First-principles data

HSE06 ΔSCF on r²SCAN+rVV10 geometries gives a surface Hf atom (bonded to 6 O, and to N of the adsorbate; 0.8 Å below the adsorbate-free surface's top heavy atom) beside the adsorbed product of the step SiH2(NEt2)2 → SiH2(NEt2)* + NEt2* on HfO₂(-111) (monoclinic, clean surface) (coverage 0.76 per nm²) (remark: its lab check passed, but had no case like this; its calibration, in a metal, may not carry over; the product may have lower forms; less sure for a transition metal in a compound) a Hf 4f7/2 binding energy (referenced to the vacuum level of the adsorbate-free surface, calibrated to one measured line) of 21.20 eV.